| Formula | System | Theory | Remark | Result |
|---|---|---|---|---|
| Ge(100)-(2×1):Br with one Br per dimer atom | etch step (*Ge)2(*GeBr)GeBr + HF(g) → (*Ge)2(*GeBr)GeF + HBr(g) (HF replacing Br), simulation cell of 1.28 nm² | transition-state theory on HSE06-D3(BJ)//r2SCAN+rVV10 | r2SCAN+rVV10 missed its lab check on barriers | log10(r/s⁻¹) for barrier crossing per vacant site from the gas at 1 Torr and 25 °C -14.7; log10(r/s⁻¹) for barrier crossing per vacant site from the gas at 1 Torr and 250 °C -7.1; log10(r/s⁻¹) for barrier crossing per vacant site from the gas at 1 Torr and 600 °C -2.9; log10 of the rate constant in s⁻¹ for passage from the adsorbed state through the TS at 25 °C -7.6 |
| SiO2(0001) (α-quartz, bare, siloxane termination) | reaction NH3 → NH2* + H* (dissociative adsorption), in-plane supercell area of 1.44 nm² | transition-state theory on HSE06-D3(BJ)//r2SCAN+rVV10 with a CCSD(T) cluster correction | r2SCAN+rVV10 missed its lab check on barriers; another bond may react more easily; may be largely strain; the saddle may be that of another motion | log10(r/s⁻¹) per free site from the gas at 1 Torr and 100 °C -28.2; log10(r/s⁻¹) per free site from the gas at 1 Torr and 200 °C -21.8; log10(r/s⁻¹) per free site from the gas at 1 Torr and 300 °C -17.6; log10(r/s⁻¹) per free site from the gas at 1 Torr and 400 °C -14.6 |